1. T-phase (P4mm) BaTiO3 (001) layer between two grounded Pt (001) contacts, 17 cation layers with TiO2 termination, fcc Pt coherently strained to the film in-plane, ideal abrupt interfaces, single domain, full Al substitution of the outermost cation plane at the top interface, polarization pointing to the top interface, plane 1 at the bottom interface: r2SCAN+rVV10 (remark: not checked against measurements) out-of-plane polar shift between the cation and anion sublattices at cation layer 7 0.11 angstrom, out-of-plane polar shift between the cation and anion sublattices at cation layer 8 0.09 angstrom, out-of-plane polar shift between the cation and anion sublattices at cation layer 9 0.11 angstrom, out-of-plane polar shift between the cation and anion sublattices at cation layer 10 0.09 angstrom, out-of-plane polar shift between the cation and anion sublattices at cation layer 11 0.11 angstrom, out-of-plane polar shift between the cation and anion sublattices at cation layer 12 0.09 angstrom
2. shorted thin-film capacitor of wurtzite-structured Zn0.67Mg0.33O(0001) with Ti-terminated TiC(111) as top and bottom electrodes, thickness 8 cation planes, zigzag-ordered alloy, rock-salt TiC electrode strained to the film, single domain, plane 1 adjacent to the interface the polarization points away from: r2SCAN+rVV10 (remark: not checked against measurements; the electrode is strained by up to 6.1%; an interface reacted) out-of-plane polar shift between the cation and anion sublattices at cation layer 7 0.68 angstrom, out-of-plane polar shift between the cation and anion sublattices at cation layer 8 -1.05 angstrom
3. a shorted capacitor of tetragonal (P4mm) BaTiO3 (001) on SrO-ended SrRuO3(001) and under SrO-ended SrMoO3(001), 17 cation planes thick, ending in TiO2, cubic perovskite SrRuO3 and cubic perovskite SrMoO3 strained to fit the film, abrupt single-domain model, polarized away from the top interface, planes counted from the interface that the polarization points away from: r2SCAN+rVV10 (remark: not checked against measurements) out-of-plane polar shift between the cation and anion sublattices at cation layer 7 0.13 angstrom, out-of-plane polar shift between the cation and anion sublattices at cation layer 8 0.11 angstrom, out-of-plane polar shift between the cation and anion sublattices at cation layer 9 0.13 angstrom, out-of-plane polar shift between the cation and anion sublattices at cation layer 10 0.11 angstrom, out-of-plane polar shift between the cation and anion sublattices at cation layer 11 0.13 angstrom, out-of-plane polar shift between the cation and anion sublattices at cation layer 12 0.11 angstrom